First-principles data

1. orthorhombic RuCuAl₂ [Amm2], (001) in-plane biaxial strain of -3%, no out-of-plane cell relaxation: GGA-PBEsol density of states within about 0.4 eV of the Fermi level 0.328 states/eV per atom, mean in-plane stress, positive in tension -13.24 GPa
2. orthorhombic Hf₂ZrNbO₈ [Pmm2]: PBE+U (remark: doubtful) density of states within about 0.4 eV of the Fermi level 0.258 states/eV per atom
3. WVO4 [Pnc2]: DFT-LDA density of states within about 0.4 eV of the Fermi level 0.640 states/eV per atom, spin polarisation near the Fermi level -1.31 %, largest spin moment on one atom 0.773 μB
4. Pt4SSeTe6 [P3m1]: DFT-LDA (remark: doubtful) density of states within about 0.4 eV of the Fermi level 0.500 states/eV per atom
5. cubic FeNi₂O₄ [Fd3̄m]: LAK (remark: doubtful) density of states within about 0.4 eV of the Fermi level 0.777 states/eV per atom
6. TaVSe5 [C2/m]: GGA-PBE density of states within about 0.4 eV of the Fermi level 0.663 states/eV per atom, spin polarisation near the Fermi level 23.12 %, largest spin moment on one atom 0.891 μB
7. hexagonal Mo₃AlC₂ [P6₃/mmc]: LDA (VWN) density of states within about 0.4 eV of the Fermi level 0.732 states/eV per atom
8. trigonal WMo₂ReS₈ [P3m1]: optB88-vdW density of states within about 0.4 eV of the Fermi level 0.254 states/eV per atom, spin polarisation near the Fermi level 9.05 %, largest spin moment on one atom 0.231 μB
9. trigonal HfTaAlC [P3̄m1], ordered P3̄m1 structure with 0% unlike-atom pairs: TPSS density of states within about 0.4 eV of the Fermi level 0.320 states/eV per atom
10. orthorhombic TiTaO₄ [Cmc2₁], under 5 GPa: GGA-PBEsol density of states within about 0.4 eV of the Fermi level 0.394 states/eV per atom, spin polarisation near the Fermi level 60.34 %, largest spin moment on one atom 0.810 μB
11. orthorhombic Ru₁₁Mo [Pmm2]: GGA-PBE density of states within about 0.4 eV of the Fermi level 0.864 states/eV per atom
12. trigonal PbSiGe₂ [P3m1]: GGA-PBE density of states within about 0.4 eV of the Fermi level 0.167 states/eV per atom
13. orthorhombic Hf₂Zr₃Ti₃Si₈ [Pmm2], under 12 GPa: DFT-LDA density of states within about 0.4 eV of the Fermi level 0.520 states/eV per atom
14. HfTiN2 [C2], -1.2% biaxial strain in the (001) plane: r²SCAN density of states within about 0.4 eV of the Fermi level 0.372 states/eV per atom
15. trigonal Sn₃Si₅C₄Ge₄ [P3m1], under 2.5 GPa: DFT-LDA density of states within about 0.4 eV of the Fermi level 0.150 states/eV per atom
16. trigonal Ni₄Cu₃In₇ [P3m1]: GGA-PBE (remark: doubtful) density of states within about 0.4 eV of the Fermi level 0.764 states/eV per atom
17. monoclinic WZrSi₂O₈ [Pm]: BLYP density of states within about 0.4 eV of the Fermi level 0.232 states/eV per atom
18. monoclinic niobium dioxide (NbO₂) [C2/m]: optB88-vdW (remark: doubtful: the average over energy may be far from the value at the Fermi level itself, and can even change the other way) density of states within about 0.4 eV of the Fermi level 0.314 states/eV per atom
19. RbFe2Bi2 [I4/mmm], no spin: GGA-PBEsol density of states within about 0.4 eV of the Fermi level 1.310 states/eV per atom, energy relative to the ferromagnetic start 440.3 meV per Fe atom
20. Ti3Mo3C2P4 [P-3m1]: vdW-DF-C09 density of states within about 0.4 eV of the Fermi level 0.431 states/eV per atom
21. orthorhombic ordered Si₃.₅Ge₀.₅C₃ [Imm2], -0.8% axial strain in the [001] direction: GGA-PBE density of states within about 0.4 eV of the Fermi level 0.070 states/eV per atom, energy relative to the unstrained cell 0.549 meV/atom, uniaxial stress, positive in tension -1.756 GPa
22. Si3C2Ge [Cm], -1.6% biaxial strain in the (001) plane: GGA-PBE density of states within about 0.4 eV of the Fermi level 0.141 states/eV per atom
23. orthorhombic HfW₂TiO₈ [Cmm2], +1.5% equibiaxial strain in (001): r²SCAN density of states within about 0.4 eV of the Fermi level 0.348 states/eV per atom
24. B27 titanium monosilicide: DFT-LDA density of states within about 0.4 eV of the Fermi level 0.406 states/eV per atom
25. trigonal HfTiNbN₃ [P3m1]: MS2 density of states within about 0.4 eV of the Fermi level 0.399 states/eV per atom
26. orthorhombic ordered ZnGa₁.₇₅Al₀.₂₅ [Amm2], in the unit cell of Au₄Ga₇Al: GGA-PBEsol density of states within about 0.4 eV of the Fermi level 0.343 states/eV per atom
27. orthorhombic WRuIr₂O₈ [Pmmm], -1.5% equibiaxial strain in (001): GGA-PBE density of states within about 0.4 eV of the Fermi level 0.461 states/eV per atom, energy relative to the unstrained cell 10.75 meV/atom, mean in-plane stress, positive in tension -10.28 GPa
28. orthorhombic ordered Ge₀.₅Sn₀.₅Se₂ [Imma], in the unit cell of TiSnSe₄: GGA-PBE density of states within about 0.4 eV of the Fermi level 0.289 states/eV per atom
29. rhombohedral As₈Se₉ [R3̄m], in the unit cell of As₈Te₉: revPBE+D3(BJ) (remark: doubtful) density of states within about 0.4 eV of the Fermi level 0.133 states/eV per atom
30. hexagonal Ti₃CrMo₂N₆ [P6̄]: RPBE density of states within about 0.4 eV of the Fermi level 0.292 states/eV per atom, spin polarisation near the Fermi level 29.41 %, largest spin moment on one atom 0.712 μB
31. Zr4O7Te [Pmm2], +2.4% uniaxial strain along [010]: GGA-PBE density of states within about 0.4 eV of the Fermi level 0.067 states/eV per atom
32. rhombohedral RuCo₂Ni₂Si₁₀ [R3m]: GGA-PBEsol density of states within about 0.4 eV of the Fermi level 0.267 states/eV per atom